Simulation summary

## clean Ir(111), surface Ir atom (bonded to 9 Ir, and to C of the adsorbate; 0.1 Å above the adsorbate-free surface's top heavy atom) beside intact adsorbed acetylacetone (enol), coverage 0.98 per nm²
r²SCAN+rVV10 results
shortest Ir–Ir bond: 2.70 Å
longest Ir-Ir bond distance: 2.80 Å
substrate–adsorbate bond distance d(Ir–C): 2.18 Å